According to PBE, YMgBiSb (P4/nmm) has a formation energy of -0.57 eV/atom.

According to PBE, CsCl-type PdIn has a density of states within about 0.2 eV of the Fermi energy of 0.380 states/eV per atom, an average Fermi velocity of 9.361 10⁵ m/s, a G_VRH of 25.91 GPa, a VRH Young's modulus of 72.15 GPa, an elastic modulus C11 of 128.0 GPa and an elastic modulus C12 of 103.6 GPa.

According to MACE-MPA-0 (machine-learned potential), ZrTi3N4 (R-3m) (biaxial ε∥ = -1.6%, (0001) plane) has an energy relative to the unstrained structure of 7.392 meV per atom and a mean biaxial stress (tension positive) of -7.335 GPa.

At the r²SCAN level, Zr4Hf3N7 (C2/m) shows a unit cell dimension a of 14.05 Å, a cell parameter along the b axis of 3.217 Å, a unit-cell parameter c of 7.909 Å, a ρ_calc of 10.02 g/cm3, a mean nearest-neighbour (NN) spacing of 2.248 Å and an interaxial angle β in the conventional cell of 112.2 degrees.

As measured, unstrained TiNi (austenite, Pm-3m) has a band gap of 0 eV (metallic, no gap). At the r²SCAN level, nitinol (TiNi) (P4/nmm) ((001) in-plane biaxial strain of +3%, no out-of-plane cell relaxation) shows a calculated bandgap of 0.00 eV.

According to SCAN, InAlO3 (R32) (remark: doubtful: it includes the strain energy of another functional's geometry) has a formation energy of -2.53 eV/atom.

At the PBEsol level, PdAu (R-3m) shows a lowest zone-centre optic mode frequency (negative when imaginary) of 85.13 cm-1.

At the HSE06@PBE level, LiNbO3-type zinc metagermanate shows a calculated minimum direct energy gap of 3.490 eV.

At the r²SCAN level, Ge7S3Se4 (R3m) (R3m site ordering, fraction of unlike pairs = 43%) (remark: doubtful: it includes the strain energy of another functional's geometry) shows a formation energy of -0.16 eV/atom.

According to LDA, Ta2Mo2O11 (R-3m) (under 2 GPa) has a mean atomic volume of 13.8 A^3/atom.

At the PBEsol level, Mg4Ga2O7 (P63/mmc) shows a mean atomic volume of 11.2 A^3/atom.

At the PBEsol level, zincblende mercury selenide (biaxial ε∥ = +1.2%, (001) plane) shows a lowest zone-centre optic mode frequency (negative when imaginary) of 120.5 cm-1.